First-principles data

| Crystal | Theory | Remark | Result |
|---|---|---|---|
| Mo((CH3)3CNH)(NH3) adsorbed on Mo/N-terminated β-Mo2N(001) | r2SCAN+rVV10//rev-vdW-DF2 | the same calculation in rev-vdW-DF2 missed its lab check | formation energy (against Mo(s), CH4(g), NH3(g) and H2(g)) 1.82 eV |
| the gas-phase reaction Hf(iBu)Cl3 → HfHCl3 + Me2C=CH2 | ωB97M(2)//PBE0-D3(BJ) | not checked against measurements; the saddle lies below the separated products | activation enthalpy at 298 K (one step) 104.8 kJ/mol |